Calculations on Sc3RuCu2 in P4/mmm with GGA-PBEsol yield a computed band gap of 0.00 eV.

Calculations on Cs2TlVSe4 in I-42m (at 0.5 GPa) with MACE-MPA-0 (machine-learned potential) yield a volume of 35.7 Å³ per atom.